Calculated properties

GaGeF₅ (space group Immm)
functional: DFT (r2SCAN)
electron density of states mass: 1.4 m_e
effective density of conduction states at 300 K: 4.1e+19 per cm³
distance to the next conduction band: 1.86 eV
hole mass: 1.8 m_e
hole density of states mass: 3.7 m_e
effective density of valence states at 300 K: 1.8e+20 per cm³

Y4Se7S (space group P1)
functional: DFT (r2SCAN)
bulk over shear modulus: 1.78
longitudinal sound speed: 4.80 km/s
transverse sound speed: 2.72 km/s
mean sound speed: 3.03 km/s
Debye temperature: 318 K
minimum lattice thermal conductivity: 0.71 W/(m K)

hcp xenon
functional: r²SCAN+rVV10
bulk over shear modulus: 1.51
longitudinal sound speed: 1.44 km/s
transverse sound speed: 0.86 km/s
mean sound speed: 0.95 km/s
Debye temperature: 73 K
minimum lattice thermal conductivity: 0.12 W/(m K)
lab value: Xe (solid): Debye temperature 64 K (low temperature limit)

CoIr₃ (space group Pmmm)
functional: DFT (r2SCAN)
mean Bader charge (Co): 0.50 e
mean Bader charge (Ir): -0.17 e

YPtGe (space group Pnma)
functional: DFT (r2SCAN)
plasma frequency: 4.05 eV
rms Fermi velocity: 5.57 ×10⁵ m/s
resistivity times mean free path: 17.7 ×10⁻¹⁶ Ω m²
lowest plasma frequency: 3.54 eV
highest plasma frequency: 4.88 eV
resistivity times mean free path along best axis: 12.0 ×10⁻¹⁶ Ω m²

LaYInAl (space group P4mm)
functional: DFT (r2SCAN)
quadrupole coupling size (Al): 0.241 MHz
highest NQR line (Al): 0.072 MHz

ordered ZrIn₀.₈Ga₀.₂ (space group P4/mmm)
functional: DFT (r2SCAN)
formation energy: -0.5 eV per atom

Zr₂Fe₃Co (space group R-3m)
functional: DFT (r2SCAN)
states at the Fermi level: 0.70 per eV per atom

Na₃LaHo₂Se₆ (space group C2/m)
functional: r²SCAN+rVV10
field gradient Vzz (La): 3.95 ×10²¹ V/m²
field gradient's asymmetry (La): 0.13
quadrupole coupling size (La): 19.7 MHz
highest NQR line (La): 4.21 MHz

Y₂Cu₂Te (space group P-6m2)
functional: DFT (r2SCAN)
elastic constant (C11): 111 GPa
elastic constant (C12): 63.8 GPa
elastic constant (C13): 50.4 GPa
elastic constant (C33): 122 GPa
elastic constant (C44): 11.8 GPa

Fe₂SbBr₈ (space group C2/m)
functional: r²SCAN+U+rVV10
mean electron effective mass: 5.60 electron masses

C₁₄H₁₄N₆O (space group Cc)
functional: r²SCAN+rVV10 shifted to the HSE06 gap
refractive index at long wavelengths: 1.70
electronic permittivity: 2.90
refractive index at 589 nm: 1.73
birefringence at long wavelengths: 0.064
birefringence at 589 nm: 0.069
Abbe number: 36